## Al(CH3)2Cl2 adsorbate on Al/Cu-terminated θ-phase CuAl2(101)
rev-vdW-DF2 results
nearest surface Al distance from adsorbate Cl: 2.37 Å
longest intra-adsorbate Al-C bond length: 1.96 Å
longest intra-adsorbate Al-Cl bond length: 2.36 Å